First-principles data

When a freestanding (010)-oriented ZrO$_{2}$ thin film 6 cation layers thick, cut from the ferroelectric orthorhombic Pca2_1 phase (clean 2×1 slab, polar direction c, 1 V_O and 2 substitutional Al on Zr sites per 54 Å² cell, dopants in cation layer 2 (surface = 1)) is calculated with r2SCAN on r2SCAN+rVV10 geometries (remark: the same calculation in r2SCAN+rVV10 missed its lab check; the doped film is only metastable with the dopants in the middle; includes a rearrangement of a face with the dopants in the middle), the dopant site energy relative to the mid-film position (negative = more stable) is -0.089 eV per Al.